VGe2 (I4/mmm) / HSE06 / E<sub>f</sub>: -0.13 eV per atom
Hf4MnFe3 (P4/mmm) / PET-OMat-S (machine-learned potential) / E<sub>f</sub>: -0.30 eV per atom
Ba<sub>2</sub>In<sub>2</sub>P<sub>2</sub>O (I4/mmm) / HSE06 (remark: doubtful: it includes the strain energy of another functional's geometry) / E<sub>f</sub>: -0.85 eV per atom
PdCu2Al (P4/mmm) / r2SCAN / E<sub>f</sub>: -0.41 eV per atom
TiIr<sub>2</sub>Al<sub>5</sub> (I4/mmm) / PBEsol / E<sub>f</sub>: -0.65 eV per atom
Co<sub>4</sub>STe<sub>3</sub> (P4mm) / r2SCAN+rVV10 / E<sub>f</sub>: -0.10 eV per atom
Sn₄Cd₄SeSTe₆ (P1̄, #2) / PBEsol / E<sub>f</sub>: -0.31 eV per atom
ScHfGa<sub>4</sub> (F-43m) / HSE06 (remark: doubtful: it includes the strain energy of another functional's geometry) / E<sub>f</sub>: -0.48 eV per atom
RhCu<sub>7</sub> (P2/m) / BEEF-vdW (remark: doubtful: it includes the strain energy of another functional's geometry) / E<sub>f</sub>: 0.05 eV per atom
TeAsCl (P3m1) / PET-MAD-S 1.6+D3(BJ) (machine-learned potential) / E<sub>f</sub>: -0.40 eV per atom
NiAu2CuSn4 (C2/m) / r2SCAN / E<sub>f</sub>: -0.14 eV per atom
Na<sub>2</sub>MgI<sub>4</sub> (Cmmm) / HSE06 / E<sub>f</sub>: -1.38 eV per atom